Calculated properties

Calculations on Bi2Sb2SeTe5 (space group P2/m) with r²SCAN+D3(BJ) (remark: doubtful) yield an absorption index k at 589 nm of 3.995.
Calculations on Sr2TeSeV4O16 (space group C2/m) with r2SCAN (remark: doubtful: two programs disagree under PBEsol) yield an absorption index k at 589 nm of 0.082 and an absorption index k at 193 nm of 1.228.
With PBEsol, we obtain for TaTiNb4Ge4 (space group P4/m) (remark: doubtful: two programs disagree under PBEsol) an absorption index k at 589 nm of 3.032.
With HSE06, we obtain for ordered Zn0.375Cd0.625Se0.125Te0.875 (space group Pmm2) (remark: doubtful) an absorption index k at 589 nm of 0.170, an index of refraction at 193 nm of 1.947 and an absorption index k at 193 nm of 1.976.
Calculations on GeS2 (space group P4_2/nmc) with LDA (remark: doubtful) yield an absorption index k at 589 nm of 0.233 and an absorption index k at 193 nm of 2.081.
With r2SCAN, we obtain for Ta3Ru (space group P4/mmm) (remark: doubtful: two programs disagree under PBEsol) an absorption index k at 589 nm of 3.290 and an absorption index k at 193 nm of 3.043.
Calculations on Cd2Hg2MgZn5Se10 (space group Pm) with r²SCAN50 (remark: doubtful) yield an absorption index k at 589 nm of 0.000.
With B3LYP, we obtain for Bi4SeTe5 (space group P2/m) (remark: doubtful) an absorption index k at 589 nm of 1.428.
With r2SCAN, we obtain for rock salt HgS (space group Fm-3m) (remark: doubtful) an absorption index k at 589 nm of 0.552.
With LDA, we obtain for Mg2ZrAgAuGa2 (space group P2/m) (remark: doubtful) an absorption index k at 589 nm of 2.829.
With PBEsol, we obtain for W2Si (space group P-31m) (remark: doubtful: two programs disagree under PBEsol) an absorption index k at 589 nm of 2.539.
Calculations on ZrW2MoSe5S3 (space group Pm) with rSCAN (remark: doubtful) yield an absorption index k at 589 nm of 0.603.